GeSiO<sub>4</sub> (Cc)
functional: DFT-r2SCAN
volumetric mass density: 2.476 g cm⁻³
average nearest-neighbor distance ⟨d<sub>NN</sub>⟩: 1.655 Å
unit-cell edge length a: 9.822 Å
lattice parameter b: 10.41 Å
lattice constant c: 9.750 Å
conventional unit cell angle β: 117.6 °

In5C3N (P63mc)
functional: DFT-r2SCAN
volumetric mass density: 6.871 g cm⁻³
average nearest-neighbor distance ⟨d<sub>NN</sub>⟩: 2.197 Å
unit-cell edge length a: 3.707 Å
lattice constant c: 25.34 Å

Hg<sub>3</sub>CdS<sub>3</sub>Te (R3m)
functional: DFT-PBEsol
volumetric mass density: 7.086 g cm⁻³
average nearest-neighbor distance ⟨d<sub>NN</sub>⟩: 2.577 Å
unit-cell edge length a: 8.523 Å
lattice constant c: 10.48 Å
average distance from the Hg site to its 4 nearest neighbors: 2.622 Å

lithium gallium nitride (Ia-3), -2% biaxial strain in the (110) plane
functional: DFT-r2SCAN
volumetric mass density: 3.724 g cm⁻³
average nearest-neighbor distance ⟨d<sub>NN</sub>⟩: 1.996 Å
shortest Li nearest-neighbour distance: 2.012 Å
d<sub>max</sub> from Li to its first coordination shell: 2.521 Å
strain perpendicular to the (110) plane: 0.842 %
experiment: unstrained Li3GaN2 (Ia-3): density = 3.35 g/cm³ (powder)

HgAg<sub>2</sub>GeO<sub>4</sub> (Aem2)
functional: DFT-r2SCAN
volumetric mass density: 7.534 g cm⁻³
average nearest-neighbor distance ⟨d<sub>NN</sub>⟩: 1.955 Å
unit-cell edge length a: 7.313 Å
lattice parameter b: 7.057 Å
lattice constant c: 9.446 Å

GaAu<sub>3</sub> (R3)
functional: DFT-PBEsol
volumetric mass density: 16.15 g cm⁻³
average nearest-neighbor distance ⟨d<sub>NN</sub>⟩: 2.672 Å
unit-cell edge length a: 9.811 Å
lattice constant c: 12.22 Å
d<sub>min</sub>(Au–any atom): 2.569 Å

BaIn2 (P6/mmm)
functional: DFT-PBEsol
volumetric mass density: 6.303 g cm⁻³
average nearest-neighbor distance ⟨d<sub>NN</sub>⟩: 3.183 Å
unit-cell edge length a: 5.116 Å
average distance from the Ba site to its 14 nearest neighbors: 3.732 Å

UMo₄C₄ (I4/m, No. 87)
functional: DFT-PBEsol
volumetric mass density: 10.42 g cm⁻³
average nearest-neighbor distance ⟨d<sub>NN</sub>⟩: 2.130 Å
unit-cell edge length a: 8.330 Å
lattice constant c: 3.077 Å
average distance from the Mo site to its 4 nearest neighbors: 2.094 Å

Fe<sub>2</sub>NbBa<sub>3</sub>S<sub>9</sub> (P-3m1)
functional: DFT-r2SCAN
volumetric mass density: 4.505 g cm⁻³
average nearest-neighbor distance ⟨d<sub>NN</sub>⟩: 2.597 Å
unit-cell edge length a: 6.783 Å
lattice constant c: 8.373 Å
average distance from the Ba site to its 12 nearest neighbors: 3.400 Å

Ti3Pb (Pm-3m)
functional: DFT-r2SCAN
volumetric mass density: 7.864 g cm⁻³
average nearest-neighbor distance ⟨d<sub>NN</sub>⟩: 2.970 Å
unit-cell edge length a: 4.200 Å
average distance from the Ti site to its 12 nearest neighbors: 2.970 Å

Hg<sub>3</sub>BeS<sub>4</sub> (P-43m), +1.2% biaxial strain in the (001) plane
functional: DFT-HSE06
volumetric mass density: 6.765 g cm⁻³
average nearest-neighbor distance ⟨d<sub>NN</sub>⟩: 2.308 Å
shortest Hg nearest-neighbour distance: 2.565 Å
d<sub>max</sub> from Hg to its first coordination shell: 2.572 Å
strain perpendicular to the (001) plane: -1.551 %

MnCrW (Imma)
functional: DFT-r2SCAN
volumetric mass density: 12.87 g cm⁻³
average nearest-neighbor distance ⟨d<sub>NN</sub>⟩: 2.482 Å
unit-cell edge length a: 4.685 Å
lattice parameter b: 4.809 Å
lattice constant c: 6.659 Å
average distance from the Mn site to its 6 nearest neighbors: 2.378 Å